Calculated properties

Formula, Symmetry, Case, Method, Remark, Result
hexagonal CoRu7, P-6m2, dilute Mn dopant, r2SCAN meta-GGA, it replaces Co, solution energy at the solubility limit -0.07 eV; misfit volume ΔV 2.0 Å³ per solute atom; magnetic moment of the solute atom 2.9 Bohr magnetons
In4GeSb2Te, I-42m, "(110) surface, ending in half a plane of Sb over In", r2SCAN+rVV10, -, surface formation energy 0.82 J/m^2
aluminum nitride, -, lithium-scandium pair (LiAl–ScAl), HSE06 hybrid DFT, -, "pair binding energy (Li_Al^{+} + Sc_Al^{0} -> (Li_Al–Sc_Al)^{+}, energy released on pairing) 0.06 eV; pair binding energy (Li_Al^{0} + Sc_Al^{0} -> (Li_Al–Sc_Al)^{0}, energy released on pairing) 0.10 eV; pair binding energy (Li_Al^{-} + Sc_Al^{0} -> (Li_Al–Sc_Al)^{-}, energy released on pairing) 0.08 eV; pair binding energy (Li_Al^{2-} + Sc_Al^{0} -> (Li_Al–Sc_Al)^{2-}, energy released on pairing) 0.13 eV"
(1 1 2)-oriented tetragonal Sr5Sb3F surface, I4/mcm, "terminated by half a layer of Sr2F2, with Sr beneath, from the bulk band edges", r2SCAN+rVV10, -, electron affinity (EA) 1.55 eV
(1 0 0)-oriented orthorhombic Ca2BN2F surface, Pnma, "Ca-terminated, with F beneath, from the bulk band edges", HSE06 hybrid DFT, -, E_vac − E_VBM 3.63 eV
Suzuki-type Na6CdCl8, -, "chlorine-site sulfur (SCl), 24e Wyckoff site, (x, y, z) = (0.24, 0, 0)", r2SCAN with HSE06 band edges, -, charge-state transition level (2+/3+) referenced to the VBM 0.60 eV; charge-state transition level (2+/3+) under the CBM 5.00 eV; charge-state transition level (+/2+) referenced to the VBM 0.84 eV; charge-state transition level (+/2+) under the CBM 4.76 eV; charge-state transition level (0/+) referenced to the VBM 1.59 eV; charge-state transition level (0/+) under the CBM 4.01 eV
monoclinic strontium dialuminate, C2/c, -, r2SCAN meta-GGA, -, Al–O nearest-neighbor distance 1.72 Å; Sr–O nearest-neighbor distance 2.53 Å
(1 0 1)-oriented orthorhombic cesium tungstate surface, Pnma, "O-terminated, with O beneath, from the bulk band edges", r2SCAN meta-GGA, -, electron affinity (EA) 1.49 eV
(01-12)-oriented rhombohedral Li3Al2 surface, R-3m, "Li-terminated, with Al beneath", r2SCAN meta-GGA, -, vacuum work function 3.31 eV
LiVSi2O6, C2/c, "Li migration by the interstitial mechanism, charge: 1, path: the easiest", HSE06 on a learned potential's paths, -, activation barrier for hopping 0.59 eV
MnCrSe4, C2/m, -, r2SCAN+rVV10, -, site-resolved magnetic moment (Mn) 3.26 Bohr magnetons; site-resolved magnetic moment (Cr) 2.73 Bohr magnetons
W0.5Mo1.5B, I4/mcm, statistically disordered mixed crystal, r2SCAN meta-GGA, "The cell didn't keep the structure that is given, since the atoms of one kind of site moved 0.18 Å together, so its values are those of a distorted form", cell volume per atom 12.2 A^3/atom
monoclinic Ag2Ti4O9, C2/m, "hydrogen in an interstitial position (H_i), host decomposition products as atomic reservoirs", r2SCAN with HSE06 band edges, -, formation energy at the VBM for charge state +1 -0.72 eV; formation energy at the VBM for charge state 0 1.82 eV; formation energy at the VBM for charge state -1 4.47 eV
orthorhombic lutetium nickelate, Imma, -, r2SCAN meta-GGA, -, heat of formation -2.42 eV/atom
tetragonal STO, I4/mcm, "oxygen-site nitrogen (NO), 4a site, fractional coordinates 0, 0, 0.25, growth limit where the defect forms most readily", r2SCAN with HSE06 band edges, "By its imaginary polar vibration the perfect crystal would distort at 0 K, and these numbers are for the undistorted form", formation energy at the VBM for charge state +3 -1.97 eV; formation energy at the VBM for charge state +2 -0.85 eV; formation energy at the VBM for charge state 0 2.14 eV; formation energy at the VBM for charge state -1 3.54 eV
cassiterite (stannic oxide), -, -, r2SCAN with HSE06 band edges, -, Fermi-level limit for hole doping measured upward from the top of the valence band 0.58 eV; n-type doping limit below the CBM -2.52 eV
Ba5V1.25Cr3.75O14, C2/m, statistically disordered mixed crystal, r2SCAN+U, "The cell didn't keep the structure that is given, since the atoms of one kind of site moved 0.09 Å together, so its values are those of a distorted form", cell volume per atom 14.3 A^3/atom
(0 1 0)-oriented monoclinic lithium aluminum chloride surface, P21/c, "Li-terminated, with Cl beneath", r2SCAN meta-GGA, -, position of filled surface states above the valence band edge 0.41 eV; mean of the two principal surface stresses (tension positive) 0.0 N/m
(10-10)-oriented trigonal La3Al4Ge6 surface, P-3m1, "terminated by half a layer of La, with Al2Ge3 beneath", r2SCAN meta-GGA, -, surface formation energy 0.94 J/m^2
(0001)-oriented rhombohedral Ti5CN4 surface, R-3m, "terminated by half a layer of Ti, with N, Ti, N and Ti beneath", r2SCAN meta-GGA, -, vacuum work function 3.72 eV
(01-12)-oriented rhombohedral CeMg2Ni9 surface, R-3m, "terminated by 3 Ni, with Mg beneath", r2SCAN meta-GGA, -, local moment on the nickel atoms nearest the surface 0.51 Bohr magnetons; local moment on the cerium atoms nearest the surface 0.45 Bohr magnetons
W2SeS3, Pm, "W vacancy, site 1b at 0.49 0.5 1.0, in the growth that favours it most", r2SCAN+rVV10 with HSE06 band edges, further charges may be stable, formation energy at the VBM for charge state -4 8.65 eV
orthorhombic BaZn2Si2O7, Cmcm, -, r2SCAN with HSE06 band edges, only lower bounds, Fermi-level limit for hole doping measured upward from the top of the valence band 1.35 eV; n-type doping limit below the CBM 0.39 eV
HfZrO4, Pc, "Al on Hf's site next to Y on Hf's site, an ordered alloy", HSE06 hybrid DFT, shallow levels aren't counted, minimum stable charge -2 e